DFT results

## Ca$_{4}$SeSr$_{2}$Te$_{5}$ (C2/m, #12), uniaxial ε_[010] = +2%, ε$_{⊥}$ = 0
HSE12s results
theoretical band gap: 2.36 eV